Computed values

With r2SCAN, we obtain for the Σ37 (750)[001] symmetric tilt grain boundary in bcc Mo a shortest Mo-Mo distance of 2.44 Å.

With r2SCAN, we obtain for the (10-14) twin boundary in WC-type MoP (remark: a lower structure may exist) a shortest Mo-Mo distance of 2.77 Å, a shortest Mo-P distance of 2.37 Å and a shortest P-P distance of 2.66 Å.